Simulation summary

1. NH₂/NH-terminated amorphous Si₃N₄ (4.3 NH₂/nm², 4.3 NH/nm²), reaction N-H* + hexyne → N-(hexyne·H)* (hexyne = 3-hexyne), 1.16 nm² cell: r2SCAN+rVV10 (remark: one patch of a glass that a learned potential made; the slab has a lower form) d_TS(H–C) of the bond formed in the reaction 1.93 angstrom, d_TS(C–N) of the bond formed in the reaction 1.87 angstrom, d_TS(N–H) of the bond cleaved in the reaction 1.05 angstrom, lower bound on the imaginary frequency of the transition state 268 cm-1, zero-point energy difference between the transition state and the separated reactants 0.04 eV
2. Sr–Sn pair (neutral atoms, isolated), lowest electronic state found, head-on collision, by centre-of-mass energy: scalar-relativistic r2SCAN (remark: not checked against measurements) classical turning point at 1 eV 2.339 angstrom, classical turning point at 3 eV 2.147 angstrom, classical turning point at 10 eV 1.839 angstrom, classical turning point at 30 eV 1.540 angstrom, classical turning point at 100 eV 1.214 angstrom, classical turning point at 300 eV 0.940 angstrom
3. α-cristobalite SiO2(101) with 4.9 single silanols per nm², Si atom (in H3O3Si; bonded to 2 H and O, and to O of the surface) of the adsorbed product of the step O-SiH3* + O3 → O-SiH2(OOOH)* (earlier: SiH3(NiPr2) binds at O-H and loses NiPr2 as HNiPr2), coverage 0.61 per nm²: r2SCAN ΔSCF on r2SCAN+rVV10 geometries (remark: its lab check passed, but had no case like this; the product may have lower forms) Si 2p3/2 core-level binding energy (CLBE, from the surface's pre-adsorption vacuum level, aligned to one measured peak) 107.82 eV, Si 2p3/2 relative binding energy (substrate line set to zero) -0.82 eV, Si 2p3/2 XPS shift due to initial-state effects, measured from the substrate's own peak -0.85 eV, ΔBE_final(Si 2p3/2) vs. substrate peak 0.03 eV
4. reaction Ru(acac)2(CO)2* → Ru(acac)(CO)2* + acac* on Ru(10-15), acac: acetylacetonate: r2SCAN+rVV10//rev-vdW-DF2 (remark: the same calculation in rev-vdW-DF2 missed its lab check; DFT didn't follow the whole path) E_TS − E_IS, with the adsorbed reactant as initial state 0.03 eV, transition-state energy relative to the gas-phase reactant -4.15 eV